Simulation summary

compound, space group, case, functional, result
tetragonal Ti5W4, #139, -, PET-OMAD-S (machine-learned potential), compression modulus 154 GPa
orthorhombic InGe2Te3, #71, -1.5% biaxial strain in the (001) plane, r2SCAN, longest Ge bond length in the first coordination shell 3.066 angstrom; lattice strain Δd/d0 of the (001) planes 1.536 %
orthorhombic CaLaInSn, #38, -, r2SCAN, shear sound speed (polycrystalline) 2.246 km s⁻¹; elastic Debye temperature θD 234.6 K
tetragonal Cd2Hg2ZnSe5, #119, +1% uniaxial strain along [001], r2SCAN, computed Eg^dir 0.260 eV